DFT results

| Compound | Symmetry | System | Functional | Remark | E$_{surf}$ [J/m²] |
|---|---|---|---|---|---|
| fluorite CdF$_2$ (111) surface | Fm$\bar{3}$m | 9.5 Å film | r²SCAN | - | 0.48 |
| Hf2 Mg1 O5 (001) surface | Cmcm | 10.4 Å film | LDA | doubtful: it includes the strain energy of another functional's geometry | 2.13 |
| CsCl-type VMn (110) surface | - | 6.0 Å film | PET-OMAD-S (machine-learned potential) | - | 3.19 |
| cubic Mg$_2$Sn (110) surface | - | 7.1 Å film | LDA | doubtful: it includes the strain energy of another functional's geometry | 0.76 |